DFT results

HISS gives P substituting for C (site 1 of 6) in Hf₂Mo₂C₃Si (#156) (x_P = 16.7%) a density of states within about 0.4 eV of the Fermi level of 0.329 states/eV per atom.
HSE06 hybrid DFT predicts that neutral interstitial O in La₂Pd₄InGe₃ (#115) (supercell of 30 atoms) has a density of states within about 0.4 eV of the Fermi level of 0.392 states/eV per atom.
r2SCAN meta-GGA gives Br substituting for S in KLiS (P63/mmc) (1 in 8) a substitution energy of 1.57 eV.
rSCAN gives a (111) thin film of AuGa₂ (around 10 angstroms thick, outermost gallium swapped out for antimony) a work function of 4.34 eV.